Simulation summary

## NbTiC (P4/nmm)
r2SCAN meta-GGA results
average volume per atom: 13.6 Å³ per atom

## SrGaN (P4/nmm), uniaxial strain ε = -1% along [100]
r2SCAN meta-GGA results
lattice parameter c: 7.751 Å
calculated density: 5.103 g/cm^3
average nearest-neighbor distance: 2.101 Å
smallest first-neighbour distance of nitrogen: 1.840 Å
longest N–neighbour distance in the first coordination sphere: 1.840 Å
mean lateral strain ε_lat: 0.213 %